First-principles data

compound, case, theory, N-Ge distance at the transition state (a bond that the reaction forms) [Å], H-Ge distance at the transition state (a bond that the reaction forms) [Å], N-H distance at the transition state (a bond that the reaction breaks) [Å], lower bound on the transition state's imaginary frequency [cm-1]
clean Ge(001)-(2×1), "reaction NH3(g) → NH2* + H* (dissociative adsorption) at neighbouring atoms of two dimers in one row (bare Ge and bare Ge), A = 2.56 nm² per surface cell", r2SCAN+rVV10, 1.95, 1.71, 1.64, 974